Simulation summary

Crystal; Space group; System; Method; Remark; Density of states N(E) averaged over approximately EF ± 0.2 eV [states/eV per atom]
TaNbRu2(110) slab; P4/mmm, no. 123; film 6.4 angstroms in thickness; r2SCAN; -; 0.732
Sn3Ge(001) slab; C2/c, no. 15; film 6.0 angstroms in thickness; WC; doubtful; 0.469